DFT (PBEsol) run on ZnCdTaN3 [C2/m] (remark: doubtful: the cell and its end members may not have kept one structure) finished: E_mix (ref. Cd2TaN3 and Zn2TaN3, both C2/m) = 7.587 meV per atom